First-principles data

[r2SCAN meta-GGA] cubic diamond (carbon), sulfur substitutional, defect charge +1, spin magnetic moment 1 μB: distance from S to C (the 3 nearest C) = 1.68 Å, stretching force constant between S and C (the 3 nearest C) = 18.2 eV/Å², distance from S to C (the 4th nearest C) = 1.82 Å, stretching force constant between S and C (the 4th nearest C) = 10.1 eV/Å²